Computed values

Compound & System & Functional & Remark & Result \\
\hline
Ru_4 on ML 1T-SnS$_2$ & putative global minimum, unreacted with the surface & HSE06+D3(BJ)//r2SCAN+rVV10 & the same calculation in r2SCAN+rVV10 missed its lab check; rests on an intact structure that is metastable against reacting with the surface; the program warned about an electronic state; the flat form isn't level & energy per atom to break the cluster up completely into isolated adatoms on the surface 0.28 eV; cohesive energy per atom of the adsorbed cluster, including its bonding to the surface, vs. free atoms (positive = bound) 4.70 eV \\
clean m-HfO$_2$($\bar{1}$11) surface with an adsorbed Ir_4 cluster & putative global minimum, unreacted with the surface & HSE06+D3(BJ)//r2SCAN+rVV10 & the same calculation in r2SCAN+rVV10 missed its lab check; rests on an intact structure that is metastable against reacting with the surface & energy per atom to break the cluster up completely into isolated adatoms on the surface 1.81 eV; fragmentation energy into adsorbed clusters of 2 and 2 atoms 2.85 eV \\
a 2-atom Ni cluster on α-cristobalite SiO2(101) with 4.9 F per nm² & lowest form found, unreacted with the surface & PBEsol & the same calculation in r2SCAN+rVV10 missed its lab check; an atom lies within the surface; includes the cost of raising sunken adatoms to the surface; rests on an intact structure that is metastable against reacting with the surface; the flat form isn't level & energy per atom to break the cluster up completely into isolated adatoms on the surface 0.26 eV; E$_{detach}$ (one atom to an isolated adatom) 0.51 eV \\
2-atom W cluster on β-Si3N4(0001) with 6.0 Si-H and 6.0 NH per nm² & lowest-energy isomer located, incl. any surface reaction & r2SCAN+rVV10 & this method missed its lab check; it reacts with the surface, and a lower structure may well be missing & energy per atom to break the cluster up completely into isolated adatoms on the surface 2.06 eV; formation energy per atom with respect to bulk metal 4.30 eV; cohesive energy per atom of the adsorbed cluster, including its bonding to the surface, vs. free atoms (positive = bound) 4.05 eV \\
a 4-atom Ti cluster on monolayer h-BN & lowest form found, unreacted with the surface & r2SCAN+rVV10 & this method missed its lab check & energy per atom to break the cluster up completely into isolated adatoms on the surface 1.56 eV; E$_{detach}$ (one atom to an isolated adatom) 2.18 eV; formation energy per atom with respect to bulk metal 2.49 eV; cohesive energy per atom of the adsorbed cluster, including its bonding to the surface, vs. free atoms (positive = bound) 2.39 eV; fragmentation energy into adsorbed clusters of 2 and 2 atoms 3.83 eV \\
3-atom Al cluster on TiN(111) terminated by a complete O layer at the positions of the next N layer & putative global minimum, unreacted with the surface & PBEsol & the same calculation in r2SCAN+rVV10 missed its lab check; an idealized termination & energy per atom to break the cluster up completely into isolated adatoms on the surface -0.14 eV; E$_{detach}$ (one atom to an isolated adatom) -0.23 eV; formation energy per atom with respect to bulk metal 0.21 eV; cohesive energy per atom of the adsorbed cluster, including its bonding to the surface, vs. free atoms (positive = bound) 3.60 eV \\
a 2-atom Ag cluster on Ru(0001) & lowest form found, unreacted with the surface & PBEsol & the same calculation in r2SCAN+rVV10 missed its lab check & energy per atom to break the cluster up completely into isolated adatoms on the surface 0.06 eV; E$_{detach}$ (one atom to an isolated adatom) 0.12 eV; formation energy per atom with respect to bulk metal 0.07 eV; cohesive energy per atom of the adsorbed cluster, including its bonding to the surface, vs. free atoms (positive = bound) 3.02 eV \\
Cu6/Mo(110) & putative global minimum, unreacted with the surface & PBEsol & the same calculation in r2SCAN+rVV10 missed its lab check & energy per atom to break the cluster up completely into isolated adatoms on the surface 0.32 eV; E$_{detach}$ (one atom to an isolated adatom) 0.46 eV; formation energy per atom with respect to bulk metal 0.02 eV; cohesive energy per atom of the adsorbed cluster, including its bonding to the surface, vs. free atoms (positive = bound) 4.06 eV; fragmentation energy into adsorbed clusters of 4 and 2 atoms 0.59 eV; fragmentation energy into adsorbed clusters of 3 and 3 atoms 0.71 eV \\
a 4-atom Au cluster on bare Si(100), with buckled dimers (p(2×2)) & lowest form found, unreacted with the surface & r2SCAN+rVV10 & this method missed its lab check; may include a change of the surface itself; rests on an intact structure that is metastable against reacting with the surface & energy per atom to break the cluster up completely into isolated adatoms on the surface -0.02 eV; E$_{detach}$ (one atom to an isolated adatom) -0.13 eV \\
2-atom W cluster on bare bixbyite In2O3(111) & lowest-energy isomer located, incl. any surface reaction & PBEsol & the same calculation in r2SCAN+rVV10 missed its lab check; it reacts with the surface, and a lower structure may well be missing & energy per atom to break the cluster up completely into isolated adatoms on the surface -0.49 eV; formation energy per atom with respect to bulk metal 1.11 eV; cohesive energy per atom of the adsorbed cluster, including its bonding to the surface, vs. free atoms (positive = bound) 8.03 eV \\
Ru_6 on clean ZrN(100) & putative global minimum, unreacted with the surface & RPBE & the same calculation in r2SCAN+rVV10 missed its lab check; the program warned about an electronic state & energy per atom to break the cluster up completely into isolated adatoms on the surface 0.62 eV; E$_{detach}$ (one atom to an isolated adatom) 0.42 eV; formation energy per atom with respect to bulk metal 1.38 eV; cohesive energy per atom of the adsorbed cluster, including its bonding to the surface, vs. free atoms (positive = bound) 4.59 eV; fragmentation energy into adsorbed clusters of 4 and 2 atoms 1.44 eV; fragmentation energy into adsorbed clusters of 3 and 3 atoms 1.23 eV \\
Ir4/Ta(110) & putative global minimum, unreacted with the surface & r2SCAN+rVV10 & this method missed its lab check & energy per atom to break the cluster up completely into isolated adatoms on the surface -0.14 eV; E$_{detach}$ (one atom to an isolated adatom) -0.06 eV; formation energy per atom with respect to bulk metal -0.72 eV; cohesive energy per atom of the adsorbed cluster, including its bonding to the surface, vs. free atoms (positive = bound) 8.29 eV; fragmentation energy into adsorbed clusters of 2 and 2 atoms 0.17 eV \\
2-atom Sn cluster on the bare α-Al$_2$O$_3$(0001) surface & putative global minimum, unreacted with the surface & PBEsol & the same calculation in r2SCAN+rVV10 missed its lab check & energy per atom to break the cluster up completely into isolated adatoms on the surface 0.55 eV; E$_{detach}$ (one atom to an isolated adatom) 1.10 eV \\
Au4/Al(111) & putative global minimum, unreacted with the surface & RPBE & the same calculation in r2SCAN+rVV10 missed its lab check; a larger cell may hold a lower, longer shape & energy per atom to break the cluster up completely into isolated adatoms on the surface 0.01 eV; E$_{detach}$ (one atom to an isolated adatom) -0.03 eV; formation energy per atom with respect to bulk metal -0.43 eV; cohesive energy per atom of the adsorbed cluster, including its bonding to the surface, vs. free atoms (positive = bound) 2.89 eV; fragmentation energy into adsorbed clusters of 2 and 2 atoms -0.08 eV \\
3-atom W cluster on W(110), with half a layer of O in threefold hollows (2×1) & lowest-energy isomer located, incl. any surface reaction & RPBE & the same calculation in r2SCAN+rVV10 missed its lab check; it reacts with the surface, and a lower structure may well be missing & energy per atom to break the cluster up completely into isolated adatoms on the surface 1.32 eV; formation energy per atom with respect to bulk metal 0.88 eV; cohesive energy per atom of the adsorbed cluster, including its bonding to the surface, vs. free atoms (positive = bound) 6.78 eV \\
Ta2 cluster adsorbed on monolayer MoS$_2$ & putative global minimum, unreacted with the surface & PBEsol & the same calculation in r2SCAN+rVV10 missed its lab check; a much lower form may have been missed; rests on an intact structure that is metastable against reacting with the surface & energy per atom to break the cluster up completely into isolated adatoms on the surface 0.81 eV; E$_{detach}$ (one atom to an isolated adatom) 1.62 eV; formation energy per atom with respect to bulk metal 4.45 eV; cohesive energy per atom of the adsorbed cluster, including its bonding to the surface, vs. free atoms (positive = bound) 4.48 eV \\
Pd_2 cluster on the clean Ta-terminated θ-TaN(0001) surface & putative global minimum, unreacted with the surface & RPBE & the same calculation in r2SCAN+rVV10 missed its lab check & energy per atom to break the cluster up completely into isolated adatoms on the surface -0.05 eV; E$_{detach}$ (one atom to an isolated adatom) -0.09 eV; cohesive energy per atom of the adsorbed cluster, including its bonding to the surface, vs. free atoms (positive = bound) 4.29 eV \\
Cu5 cluster adsorbed on monolayer WS$_2$ & putative global minimum, unreacted with the surface & r2SCAN+rVV10 & this method missed its lab check & energy per atom to break the cluster up completely into isolated adatoms on the surface 1.00 eV; E$_{detach}$ (one atom to an isolated adatom) 1.52 eV; formation energy per atom with respect to bulk metal 1.69 eV; cohesive energy per atom of the adsorbed cluster, including its bonding to the surface, vs. free atoms (positive = bound) 2.44 eV; fragmentation energy into adsorbed clusters of 3 and 2 atoms 2.11 eV \\
Mo4 cluster adsorbed on monolayer MoSe$_2$ & putative global minimum, unreacted with the surface & r2SCAN+rVV10 & this method missed its lab check; rests on an intact structure that is metastable against reacting with the surface & energy per atom to break the cluster up completely into isolated adatoms on the surface 1.76 eV; E$_{detach}$ (one atom to an isolated adatom) 2.95 eV; formation energy per atom with respect to bulk metal 3.26 eV; cohesive energy per atom of the adsorbed cluster, including its bonding to the surface, vs. free atoms (positive = bound) 2.73 eV; fragmentation energy into adsorbed clusters of 2 and 2 atoms 3.08 eV \\
Al5/Ir(111) & putative global minimum, unreacted with the surface & r2SCAN+rVV10 & this method missed its lab check; a larger cell may hold a lower, longer shape & energy per atom to break the cluster up completely into isolated adatoms on the surface 0.17 eV; E$_{detach}$ (one atom to an isolated adatom) 0.23 eV; formation energy per atom with respect to bulk metal -1.19 eV; cohesive energy per atom of the adsorbed cluster, including its bonding to the surface, vs. free atoms (positive = bound) 4.93 eV; fragmentation energy into adsorbed clusters of 3 and 2 atoms 0.28 eV \\
Ni_5 on clean MgO(100) & putative global minimum, unreacted with the surface & rev-vdW-DF2 & the same calculation in r2SCAN+rVV10 missed its lab check & energy per atom to break the cluster up completely into isolated adatoms on the surface 1.30 eV; E$_{detach}$ (one atom to an isolated adatom) 2.29 eV; formation energy per atom with respect to bulk metal 1.77 eV; fragmentation energy into adsorbed clusters of 3 and 2 atoms 2.53 eV \\
Sn_3 on clean tetragonal W$_2$N(001) (β-Mo$_2$N structure) & putative global minimum, unreacted with the surface & RPBE & the same calculation in r2SCAN+rVV10 missed its lab check; the surface is metastable, as it has a lower form & energy per atom to break the cluster up completely into isolated adatoms on the surface -0.27 eV; E$_{detach}$ (one atom to an isolated adatom) 0.09 eV; cohesive energy per atom of the adsorbed cluster, including its bonding to the surface, vs. free atoms (positive = bound) 3.65 eV \\
Rh_2 cluster on the clean wurtzite ZnO(10$\bar{1}$0) surface & putative global minimum, unreacted with the surface & r2SCAN+rVV10 & this method missed its lab check; rests on an intact structure that is metastable against reacting with the surface & energy per atom to break the cluster up completely into isolated adatoms on the surface 0.82 eV; E$_{detach}$ (one atom to an isolated adatom) 1.63 eV; formation energy per atom with respect to bulk metal 2.63 eV; cohesive energy per atom of the adsorbed cluster, including its bonding to the surface, vs. free atoms (positive = bound) 3.16 eV \\
a 3-atom Cu cluster on bare RuO2(110) & lowest form found, unreacted with the surface & PBEsol & the same calculation in r2SCAN+rVV10 missed its lab check; the slab's magnetism may be an artefact & energy per atom to break the cluster up completely into isolated adatoms on the surface 0.70 eV; E$_{detach}$ (one atom to an isolated adatom) 0.62 eV; formation energy per atom with respect to bulk metal 0.91 eV; cohesive energy per atom of the adsorbed cluster, including its bonding to the surface, vs. free atoms (positive = bound) 3.16 eV \\
a 3-atom Pt cluster on bare AlN(10-10) & lowest form found, unreacted with the surface & rev-vdW-DF2 & the same calculation in r2SCAN+rVV10 missed its lab check & energy per atom to break the cluster up completely into isolated adatoms on the surface 0.47 eV; E$_{detach}$ (one atom to an isolated adatom) 1.01 eV; formation energy per atom with respect to bulk metal 1.22 eV \\
Ta_3 on clean InP(110) & lowest-energy isomer located, incl. any surface reaction & PBEsol & the same calculation in r2SCAN+rVV10 missed its lab check; may include a change of the surface itself; an atom lies within the surface; it reacts with the surface, and a lower structure may well be missing & energy per atom to break the cluster up completely into isolated adatoms on the surface 1.74 eV; formation energy per atom with respect to bulk metal 0.76 eV; cohesive energy per atom of the adsorbed cluster, including its bonding to the surface, vs. free atoms (positive = bound) 8.17 eV \\
Ti2/Co(0001) & putative global minimum, unreacted with the surface & r2SCAN+rVV10 & this method missed its lab check & energy per atom to break the cluster up completely into isolated adatoms on the surface -0.15 eV; E$_{detach}$ (one atom to an isolated adatom) -0.29 eV; formation energy per atom with respect to bulk metal 0.04 eV; cohesive energy per atom of the adsorbed cluster, including its bonding to the surface, vs. free atoms (positive = bound) 4.84 eV \\
Ru_5 on clean TiC(100) & putative global minimum, unreacted with the surface & RPBE & the same calculation in r2SCAN+rVV10 missed its lab check; a cluster reacted with the surface in this method & energy per atom to break the cluster up completely into isolated adatoms on the surface 0.93 eV; E$_{detach}$ (one atom to an isolated adatom) 0.79 eV; formation energy per atom with respect to bulk metal 1.29 eV; cohesive energy per atom of the adsorbed cluster, including its bonding to the surface, vs. free atoms (positive = bound) 4.69 eV \\
6-atom Ru cluster on the bare α-MoO$_3$(010) surface & putative global minimum, unreacted with the surface & rev-vdW-DF2 & the same calculation in r2SCAN+rVV10 missed its lab check & energy per atom to break the cluster up completely into isolated adatoms on the surface 0.95 eV; formation energy per atom with respect to bulk metal 2.02 eV; cohesive energy per atom of the adsorbed cluster, including its bonding to the surface, vs. free atoms (positive = bound) 5.14 eV; fragmentation energy into adsorbed clusters of 4 and 2 atoms 0.53 eV; fragmentation energy into adsorbed clusters of 3 and 3 atoms 1.05 eV \\
Mo_4 on clean rutile TiO$_2$(110) & putative global minimum, unreacted with the surface & HSE06+D3(BJ)//r2SCAN+rVV10 & the same calculation in r2SCAN+rVV10 missed its lab check; the program warned about an electronic state; depends on the slab's thickness & energy per atom to break the cluster up completely into isolated adatoms on the surface 1.31 eV; cohesive energy per atom of the adsorbed cluster, including its bonding to the surface, vs. free atoms (positive = bound) 3.54 eV; fragmentation energy into adsorbed clusters of 2 and 2 atoms 1.63 eV \\
W_2 on ML 1T-HfS$_2$ & putative global minimum, unreacted with the surface & HSE06+D3(BJ)//r2SCAN+rVV10 & the same calculation in r2SCAN+rVV10 missed its lab check; rests on an intact structure that is metastable against reacting with the surface & energy per atom to break the cluster up completely into isolated adatoms on the surface -0.52 eV; E$_{detach}$ (one atom to an isolated adatom) -1.04 eV; cohesive energy per atom of the adsorbed cluster, including its bonding to the surface, vs. free atoms (positive = bound) 3.96 eV \\
W_3 cluster on the bare buckled-dimer Ge(100) surface in its p(2×2) cell & lowest-energy isomer located, incl. any surface reaction & r2SCAN+rVV10 & this method missed its lab check; may include a change of the surface itself; an atom lies within the surface; it reacts with the surface, and a lower structure may well be missing & energy per atom to break the cluster up completely into isolated adatoms on the surface 1.07 eV; formation energy per atom with respect to bulk metal 1.80 eV; cohesive energy per atom of the adsorbed cluster, including its bonding to the surface, vs. free atoms (positive = bound) 6.55 eV \\